Computed values

[ωB97X-D3(BJ)] gaseous IrOBr⁺, doublet, cation of: bromooxoiridium: r(Ir-O) = 1.625 Å, r(Ir-Br) = 2.243 Å, bond angle ∠(Br–Ir–O) = 138 deg
[ωB97X-D3(BJ)] gaseous Ir(OH)3⁻, doublet, anion of: trihydroxoiridium: distance from central Ir to ligand O = 1.969 Å, min ∠O-Ir-O = 92 deg, θ_max(O–Ir–O) = 177 deg
[ωB97X-D3(BJ)] the reactant complex of the gas-phase ligand exchange Ir(acac)(CO)2 + Al(C2H5)3 → Ir(C2H5)(CO)2 + Al(C2H5)2(acac), singlet; acac: acetylacetonate: iridium–oxygen distance for the bond that the reaction cleaves = 2.07 Å, Mayer bond order of the reaction's scissile Ir–O bond = 0.71, aluminum–carbon distance for the bond that the reaction cleaves = 1.98 Å, Mayer bond order of the reaction's scissile Al–C bond = 1.04, r(Ir–C) for the bond made in the reaction = 3.49 Å, bond order (Mayer) of the Ir–C bond formed on going from reactants to products = 0.00
[ωB97X-D3(BJ)] gaseous Ir(thd)(CO)2⁺, doublet, cation of: dicarbonyl(2,2,6,6-tetramethyl-3,5-heptanedionato)iridium: distance from central Ir to ligand O = 1.988 Å, distance from central Ir to ligand C = 1.931 Å, C–Ir–C angle = 94 deg, θ_min(C–Ir–O) = 88 deg, widest C–Ir–O angle = 178 deg, O–Ir–O angle = 91 deg
[ωB97X-D3(BJ)] gaseous Ir(acac)2⁻, singlet, anion of: bis(acetylacetonato)iridium: distance from central Ir to ligand O = 2.019 Å, min ∠O-Ir-O = 85 deg, θ_max(O–Ir–O) = 180 deg
[ωB97X-D3(BJ)] intermediate of the gas-phase ligand exchange Ir(acac)(CO)2 + SiCl4 → IrCl(CO)2 + SiCl3OC(CH3)(CHC(CH3)(O)), singlet, with both the old and the new bonds; acac: acetylacetonate: iridium–oxygen distance for the bond that the reaction cleaves = 2.14 Å, Mayer bond order of the reaction's scissile Ir–O bond = 0.24, silicon–chlorine distance for the bond that the reaction cleaves = 2.35 Å, Mayer bond order of the reaction's scissile Si–Cl bond = 0.64, r(Ir–Cl) for the bond made in the reaction = 2.36 Å, bond order (Mayer) of the Ir–Cl bond formed on going from reactants to products = 0.55
[ωB97X-D3(BJ)] gas-phase ligand exchange Ir(hfac)(CO)2 + AlH3 → IrH(CO)2 + AlH2(hfac), hfac: hexafluoroacetylacetonate: length of the reacting Ir–O bond in the first reactant = 2.05 Å, Mayer bond order (MBO) of the reactive Ir–O bond in the first reactant = 0.88, atomic charge of Ir in the first reactant from Hirshfeld population analysis = 0.10 e, length of the reacting Al–H bond in the second reactant = 1.59 Å, Mayer bond order of the reacting Al-H bond in the second reactant = 0.95, Hirshfeld charge on Al in the second reactant = 0.49 e
[ωB97X-D3(BJ)] product complex of the gas-phase ligand exchange Ir(acac)(CO)2 + SiCl4 → IrCl(CO)2 + SiCl3OC(CH3)(CHC(CH3)(O)), singlet; acac: acetylacetonate: iridium–oxygen distance for the bond that the reaction cleaves = 3.47 Å, Mayer bond order of the reaction's scissile Ir–O bond = 0.00, silicon–chlorine distance for the bond that the reaction cleaves = 2.53 Å, Mayer bond order of the reaction's scissile Si–Cl bond = 0.48, r(Ir–Cl) for the bond made in the reaction = 2.36 Å, bond order (Mayer) of the Ir–Cl bond formed on going from reactants to products = 0.54
[ωB97X-D3(BJ)] gaseous Ir(OAc)2⁺, triplet, cation of: bis(acetato)iridium: distance from central Ir to ligand O = 1.996 Å, min ∠O-Ir-O = 65 deg, θ_max(O–Ir–O) = 180 deg
[ωB97X-D3(BJ)] gaseous Ir(acac)⁺, doublet, cation of: (acetylacetonato)iridium: distance from central Ir to ligand O = 1.914 Å, O–Ir–O angle = 100 deg
[ωB97X-D3(BJ)] transition state of the gas-phase ligand exchange Ir(acac)(CO)2 + AlI3 → IrI(CO)2 + Al(acac)I2, singlet path, step 1 of 2; acac: acetylacetonate: iridium–oxygen distance for the bond that the reaction cleaves = 2.09 Å, Mayer bond order of the reaction's scissile Ir–O bond = 0.48, aluminum–iodine distance for the bond that the reaction cleaves = 2.52 Å, Mayer bond order of the reaction's scissile Al–I bond = 0.89, r(Ir–I) for the bond made in the reaction = 2.87 Å, bond order (Mayer) of the Ir–I bond formed on going from reactants to products = 0.34
[ωB97X-D3(BJ)] gaseous IrO2⁺, singlet, cation of: iridium dioxide: distance from central Ir to ligand O = 1.653 Å, O–Ir–O angle = 143 deg